Task: estimate the LDA result for a freestanding sheet of PdTaNbS6 (remark: doubtful: it includes the strain energy of another functional's geometry).
Answer: enthalpy of mixing from the two-dimensional end members PdNb2S6 and PdTa2S6 of the same structure type 0.527 meV per atom